Simulation summary

When the initial uptake of bis(ethylcyclopentadienyl)ruthenium with no inhibitor on bare WC(0001), ending in W versus methylated amorphous SiO2 (a model of SiOCH), with 2.8 Si-CH3 and 1.4 OH per nm² (10 Pa precursor partial pressure) is calculated with transition-state theory on rev-vdW-DF2//r2SCAN+rVV10 (no better than guessing on published processes) (remark: this method missed its lab check on sticking probabilities; first steps on ideal surfaces, not a film's selectivity; one patch of a glass that a learned potential made; the slab may have a lower form; this approach missed its lab check on selectivity; uptake on SiOCH may be too high; uptake on WC(0001) may be too high), the log10 of the uptake rate on WC(0001) over that on SiOCH (250 °C) is 17.8 and the log10 of the uptake rate on WC(0001) over that on SiOCH (350 °C) is 15.0. We ran DFT (r2SCAN) on Y on Al's site in wurtzite AlN (P63mc) (charge 0) (remark: such values missed their lab check, which had only other elements) and found that its initial-state Al 2p binding-energy shift from the perfect crystal (mean over 3 atoms 3.1 Å from the defect's centre) is -0.04 eV, its initial-state Al 2p binding-energy shift from the perfect crystal (mean over 6 atoms 3.2 Å from the defect's centre, the lower in value of 2 sorts there) is -0.09 eV, its initial-state Al 2p binding-energy shift from the perfect crystal (one atom 3.2 Å from the defect's centre, the higher in value of 2 sorts there) is -0.02 eV and its initial-state Al 2p binding-energy shift from the perfect crystal (one atom 4.9 Å from the defect's centre) is 0.27 eV.